- cubic CdSe (110) covered by tetragonal SnO₂ (110): r2SCAN+rVV10 work of separation W_sep 0.49 J/m², minimum interfacial distance 2.23 Å, interfacial dipole shift 0.77 eV